## ε-O in C2/m, at 6 GPa
HSE06+D3(BJ) results
calculated band gap: 1.46 eV

## VCoGe$_2$ in P4/nmm, #129, biaxially strained by -1% in the (001) plane
r2SCAN results
lattice parameter a: 3.594 Å
unit cell dimension c: 8.226 Å
mass per unit volume: 7.974 g cm⁻³
average nearest-neighbor distance ⟨d$_{NN}$⟩: 2.452 Å
minimum distance from Co to its nearest neighbors: 2.315 Å
maximum first-shell bond length around cobalt: 2.804 Å

## RaPtCl$_6$ in R$\bar{3}$m, #166, biaxially strained by -0.75% in the (0001) plane
HSE06 results
E$_{onset}$ (α = 10 μm⁻¹): 3.606 eV
reflectivity at 589 nm: 12.45 %
refractive index at 589 nm: 2.091
extinction coefficient at 589 nm: 0.000
refractive index at 193 nm: 1.658
extinction coefficient at 193 nm: 0.693

## FeRh$_2$Al$_3$ in P4/mmm, #123
MACE-MPA-0 (machine-learned potential) results
elastic stiffness c44: 127.4 GPa
Hill-averaged Poisson ratio: 0.248
polycrystalline longitudinal sound velocity: 6.888 km/s
transverse elastic wave velocity in the polycrystal: 3.988 km/s
Debye temperature from elastic constants: 562.0 K

## BaCaSb in P4/nmm, #129
HSE06 results
enthalpy of formation: -0.93 eV atom⁻¹

## Sc2TlInSe4 in P2/m
r2SCAN results
calculated smallest direct gap: 0.596 eV

## RbKPb$_2$Sb$_2$ in P3m1, #156
r2SCAN results
remark: doubtful
CBM effective mass: 0.47 m_0

## Ba$_2$PdCu$_3$Ga$_4$ in P$\bar{4}$m2, #115
PBEsol results
cell volume per atom: 20.0 Å3/atom